| Formula | Space group | Case | Theory | Conduction-band effective mass [m0] |
|---|---|---|---|---|
| C6H4ClNO | P21 | at 1 GPa | r2SCAN+D4 | 5.30 |
| La2STeH2 | P-3m1 | +3% uniaxial strain along [1-100] | MVS | 0.40 |